Simulation summary

DFT-r2SCAN predicts that the (110) surface of Y3NbRu4 (space group P4/mmm) (4.6 Å film) has a workfunction of 2.88 eV. DFT-r2SCAN predicts that a (100)-oriented surface of Y₃Pd (space group Pnma) (slab thickness = 7.0 Å) has a workfunction of 3.00 eV. DFT-PBEsol gives the (100) surface of LaGa2Al4 (space group Cmmm) (8.5 Å film) a workfunction of 4.02 eV. DFT-PBEsol predicts that the (11-20) surface of BaMgAuAg (space group R3m) (7.1 Å film) has a workfunction of 3.15 eV. DFT-HSE06 predicts that a (101̄0)-oriented surface of Sc₃Pt₂ (space group P3̄m1) (slab thickness = 15.7 Å) has a workfunction of 3.84 eV. optB88-vdW gives a (101̄1)-oriented surface of ZrTi₆Sb₆ (space group P6/mmm) (slab thickness = 12.9 Å) a workfunction of 4.01 eV. DFT-PBEsol gives the (101) surface of Fe2AlB2 (space group P4/mbm) (8.8 Å film) a workfunction of 4.64 eV. AM05 predicts that the (10-10) surface of Nb2Ru (space group P-3m1) (3.9 Å film) has a workfunction of 3.41 eV.